Calculated properties

MgSc2Pd3 (space group P4/mmm), at 2.5 GPa by AM05 (remark: doubtful) → density of states within about 0.2 eV of the Fermi energy 0.486 states/eV per atom
tetragonal GaInYSc (space group P4mm, tetragonal), with the lattice vectors of LaYInGa by r²SCAN → density of states within about 0.2 eV of the Fermi energy 0.642 states/eV per atom, mean Fermi speed 4.304 10⁵ m/s, direction-averaged ω$_{p}$ 4.141 eV, intraband plasma frequency ω$_{p}$ (E ∥ ab) 4.202 eV, free-carrier plasma energy in the c direction 4.016 eV, ρ$_{0λ}$ averaged over transport directions 15.87 10⁻¹⁶ Ω m²
trigonal Pd$_{2}$Pt (space group P-3m1, trigonal), (0001)-plane biaxial strain: +2% by r²SCAN → density of states within about 0.2 eV of the Fermi energy 1.842 states/eV per atom, mean Fermi speed 3.093 10⁵ m/s, energy difference ΔE with respect to the unstrained lattice 10.96 meV/atom, average in-plane stress (σ$_{xx}$ + σ$_{yy}$)/2 (tensile > 0) 5.570 GPa
tetragonal Ta$_{2}$Si (space group I4/mcm, tetragonal) by HSE06 → density of states within about 0.2 eV of the Fermi energy 0.378 states/eV per atom
Ru2NiCu (space group R-3m) by AM05 → density of states within about 0.2 eV of the Fermi energy 1.273 states/eV per atom, mean Fermi speed 3.171 10⁵ m/s
monoclinic AgSr$_{4}$As (space group P2/m, monoclinic), with the lattice vectors of Ba$_{4}$AgAs by r2SCAN+SOC → density of states within about 0.2 eV of the Fermi energy 0.657 states/eV per atom
Ag2Zn3 (space group R-3m) by LDA → density of states within about 0.2 eV of the Fermi energy 0.214 states/eV per atom
tetragonal Ba$_{2}$P (space group I4/mmm, tetragonal) by HSE06 → density of states within about 0.2 eV of the Fermi energy 0.388 states/eV per atom, shear modulus (VRH average) 16.44 GPa, Young's modulus (Voigt–Reuss–Hill average) 41.00 GPa, C$_{11}$ 47.85 GPa, C$_{12}$ 3.67 GPa, C$_{13}$ 19.37 GPa